DFT results

Compound & Symmetry & System & Method & Remark & Result \\
\hline
(101) surface of α-cristobalite SiO$_2$ with a single-silanol density of 4.9 nm⁻² & - & etch step (*O)SiCl3 + HCl(g) → *OH + SiCl4(g) (HCl breaking the last Si-O back bond; once the site has reacted with 2 HCl), 1.63 nm² cell & r2SCAN+rVV10 & this method missed its lab check on barriers & ΔE‡ relative to the adsorbed reactants 1.86 eV; TS energy relative to isolated reactants 1.36 eV; ΔE‡_rev (adsorbed products → TS) 1.27 eV \\
BAs & F-43m & in uniaxial strain normal to (110), lateral lattice held & r2SCAN & not checked against measurements & theoretical strength σ$_{th}$ without Poisson contraction (uniaxial strain, first Cauchy stress peak) 33.7 GPa; engineering tensile strain at peak stress 24 %; theoretical strength as a fraction of the constrained modulus 0.101 \\
the reaction HCOOH* → HCOO* + H* on Ir(211) precovered with 1.6 acac per nm² & - & 1.82 nm² cell, acac: acetylacetonate & rev-vdW-DF2 & this method missed its lab check on clean surfaces' barriers; the layer rearranges into a lower form than its reference; the layer has a lower arrangement that the search missed; counts from the reactant's rearranged layer; the top may be too high, as its layer is in a higher form than the reactant's; the search may have missed a lower arrangement of the layer & barrier height from the adsorbed reactant to the transition state 0.31 eV; E$_a$,rev (from separately adsorbed products) 1.57 eV \\
ZB GaAs & - & ($\mathrm{C_{As}}$ + $\mathrm{S_{As}}$) complex, in its lowest form at each charge & r2SCAN & - & lowest principal value of the force dipole tensor at defect charge q = 0 (positive when it dilates the crystal) -14.1 eV; second-largest principal component of the elastic dipole tensor for charge state 0 (positive if the defect expands the lattice) -14.1 eV; highest principal component of the elastic dipole tensor, P$_{max}$ (charge state 0, positive for expansion of the host) -12.3 eV \\
SiO$_2$ on (001) silicon (model 2) & - & Si dangling bond (backed by three Si, a model of the Pb1 centre) near the interface, 1.1 Å into the Si from interface 2, total charge 0, reaction: Si• + HF → Si-F + H & HISS & one path at one site in one model; an end point may not be fully relaxed; not checked against measurements & asymptotic reaction energy (separated reactants to separated products) 0.44 eV \\
C-type La$_2$O$_3$ & - & $\mathrm{P_{La}}$ center, on the 8a site with 6 O neighbours at a mean 2.45 Å, with the pure elements as reservoirs & HSE06 & a hybrid suits this metal reservoir poorly; not checked against measurements & defect formation energy at mid-gap 3.61 eV; most stable charge state with the Fermi level at midgap 2 e; charge-state +2 formation energy (E$_F$ at the VB maximum) -1.34 eV; charge-state 0 formation energy (E$_F$ at the VB maximum) 5.42 eV \\
I-doped 2H-WS$_2$ (P63/mmc) with 1% of S sites substituted (3.7×10²⁰ cm⁻³) & - & bulk layered crystal, periodic array of neutral dopants, at the undoped r2SCAN+rVV10 lattice & r2SCAN+rVV10 & not checked against measurements & average linear lattice strain if the cell were allowed to relax 0.183 %; strain along the c axis if the cell were allowed to relax 0.440 %; fractional change in lattice spacing normal to c if the supercell were relaxed 0.055 %; dopant lattice expansion coefficient β = (Δa/a)/N 4.99 Å3; computed ΔE$_g$ from dopant-induced strain only 0.022 eV \\
a-Ga-Zn-O (cation ratio Ga:Zn = 5:1) & - & Zn atom (bonded to 5 O at 1.95 to 2.33 Å), defect-free, quenched sample 4 & LAK on r2SCAN geometries & such values missed their lab check; a learned potential made the glass; the sign means little, as η is near 1 & nuclear quadrupole coupling constant C_Q of ⁶⁷Zn -13.3 MHz \\
elementary step SiH$_2$I$_2$* → SiHI$_2$* + H* on TaSi$_2$(10-12) (Si termination) with CH$_3$O pre-adsorbed at 7.9 per nm² & - & 1.53 nm² cell & optB88-vdW//rev-vdW-DF2 & the same calculation in rev-vdW-DF2 missed its lab check on clean surfaces' barriers; the surface itself rearranges; the layer rearranges into a lower form than its reference; the layer has a lower arrangement that the search missed; counts from the reactant's rearranged layer; the top may be too high, as its layer is in a higher form than the reactant's; the search may have missed a lower arrangement of the layer; may include a further rebuilding of the surface & E$_a$,rev (from separately adsorbed products) 1.47 eV \\
RuCl2(CO)3* → RuCl(CO)3* + Cl* on Ru/Si-terminated CsCl-type RuSi(110) with 5.1 Cl/nm² preadsorbed & - & A = 0.97 nm² & harmonic transition-state theory on rev-vdW-DF2 & this method missed its lab check on clean surfaces' barriers; the surface itself rearranges; the layer rearranges into a higher form than its reference, and a lower one may exist; may be too fast, as any rise to the separated fragments isn't counted & log10 of the unblocked reaction probability per gas-surface encounter at 300 °C (no blocking by the layer) 0.0 \\
diamond cubic Si & - & ($\mathrm{Bi_{Si}}$ + $\mathrm{Te_{Si}}$) complex, net spin 0 μB at charge +3 and 1 μB at charge +2 & DD-r2SCAN & one charge is never the lowest (negative U); the pair isn't bound at some charges & mass-weighted atomic displacement between the relaxed +3 and +2 charge states 3.63 amu^½ Å; ΔR$_{max}$ between charge states +3 and +2 0.26 angstrom \\
dissociation of adsorbed Al(CH$_3$)$_2$Cl into Al(CH$_3$)$_2$* and Cl* on the Al/Sc-terminated (111) surface of Al$_3$Sc at a Cp precoverage of 3.0 nm⁻² & - & 2.03 nm² cell & r2SCAN+rVV10//rev-vdW-DF2 & the same calculation in rev-vdW-DF2 missed its lab check on clean surfaces' barriers; the saddle has no imaginary mode on a rigid slab; the surface itself rearranges; may include a further rebuilding of the surface & E$_{TS}$ − E(gas-phase reactant) -0.62 eV \\